Simulation summary

[LAK on r²SCAN+rVV10 geometries] 2H-WSe2 (space group P63/mmc) with Re replacing 2% of the W atoms (3.2×10²⁰ cm⁻³), bulk layered crystal, periodic array of neutral dopants, at the undoped r2SCAN+rVV10 lattice, site symmetry mm2, no spin-orbit coupling (remark: not checked against measurements; another form is close in energy, and other methods may prefer it): calculated mean energy of the majority-spin Re d level in the gap above the valence band edge = 0.73 eV, calculated bottom of the majority-spin Re d level in the gap, above the valence band edge = 0.69 eV, calculated top of the majority-spin-channel Re d defect band in the gap, referenced to the VBM = 0.75 eV, filling fraction of the majority-spin Re d state in the bandgap = 100 %, Re site-projected fraction of the majority-channel Re d-like gap level = 30 %